DFT (r2SCAN) gives monoclinic ordered PbS0.25Se0.75 [C2/m] (remark: doubtful) an average electron effective mass of 0.16 m_0.